First-principles data

Ir2 Sc1 Ta1 (P42/mmc); DFT (PBE); density: 15.31 g/cm^3; energy relative to competing phases: 93 meV per atom; cohesion energy: 7.44 eV atom⁻¹; Fermi-level density of states: 0.75 per eV per atom
Os1 Si1 Zr1 (Ima2); DFT (PBE); density: 10.67 g/cm^3; energy relative to competing phases: -193 meV per atom; cohesion energy: 7.24 eV atom⁻¹; Fermi-level density of states: 0.37 per eV per atom
Ba2VO(AsO4)2 (P21); r2SCAN+U; density: 4.88 g/cm^3; energy relative to competing phases: -8 meV per atom
ScTi2Cl6 (C2); r2SCAN+U+rVV10; density: 2.90 g/cm^3
Ba1 C2 Ni1 O6 (R-3c); r2SCAN meta-GGA; density: 4.30 g/cm^3; cohesion energy: 5.79 eV atom⁻¹
Hg1 Se4 Tl2 (Cmc21); r2SCAN+rVV10; density: 7.46 g/cm^3; cohesion energy: 2.56 eV atom⁻¹
TlFeSbCl6 (P-1); r2SCAN+rVV10; density: 3.90 g/cm^3; energy relative to competing phases: 33 meV per atom; cohesion energy: 3.12 eV atom⁻¹
Co1 F6 K2 Pt1 (P4/m); r2SCAN+U; density: 5.04 g/cm^3; energy relative to competing phases: 195 meV per atom